Calculated properties

| crystal | space group | method | result |
|---|---|---|---|
| Rh₂AgIn₃ | P4/mmm, tetragonal | PBEsol | D(E) averaged from about 0.2 eV below to about 0.2 eV above EF 0.433 states/eV per atom; shear modulus (VRH average) 31.22 GPa; isotropic Young's modulus in the Voigt–Reuss–Hill (VRH) scheme 86.58 GPa; single-crystal elastic constant C11 169.5 GPa; single-crystal elastic constant C12 104.5 GPa; single-crystal elastic constant C13 120.6 GPa |
| MoNi₃ | Pm-3n, cubic | PBEsol | bulk elastic modulus 251 GPa |
| BaSrZnAg | F-43m, cubic | PET-OMat-S (machine-learned potential) | mean atomic volume 32.5 Å³ per atom |
| NbCoPb | F-43m | PBEsol | mean atomic volume 17.8 Å³ per atom |